First-principles data

Zn2Cd4SeTe5 [#156], biaxially strained by +1.5% in the (0001) plane; r²SCAN50; computed smallest direct gap: 3.643 eV
Sn2HfSiO8 [C2/m]; hybrid DFT (HSE06); computed smallest direct gap: 4.269 eV
KSrSb [#129]; r²SCAN0; computed smallest direct gap: 2.768 eV; median energy of the optical transitions: 4.721 eV
Sr2ThLi2Te5 [#12]; hybrid DFT (HSE06); computed smallest direct gap: 1.728 eV; hole mass (harmonic mean over directions): 0.422 m_e
GaAl2As3 [#156]; SCAN0; computed smallest direct gap: 2.747 eV
GeBi4Te7 [#164], -3% (0001) biaxial strain, out-of-plane dimension fixed; HLE17; computed smallest direct gap: 0.990 eV [lab value: unstrained GeBi4Te7 (P-3m1): band gap 0.21 eV (electrical resistivity)]
Cd5HgTe6 [#156]; DFT (LDA); computed smallest direct gap: 0.344 eV
8H-SiC [P63mc]; DD-r²SCANH; computed smallest direct gap: 4.177 eV [lab value: SiC (cubic, F-43m): smallest direct gap 6.0 eV (300 K)]